Na2LiRhH4 in I4/mmm; r²SCAN; net spin moment 0.00 μB/atom